DFT results

Sb diffusion along the coincidence interface between Ru (0001) and the Ti-terminated (111) face of TiN, lattices matched 16:13 by surface cells, in-plane rotation 13.9°, TiN lattice strained to fit by 0.3% and 0.3% by DFT (PBEsol) (remark: the same calculation in r2SCAN missed its lab check; an idealized interface) -> energy difference between substitutional Sb and the most stable state of Sb there 0.00 eV, relative energy of the substitutional Sb–vacancy pair on Ru sites, referenced to the most stable Sb state there 1.43 eV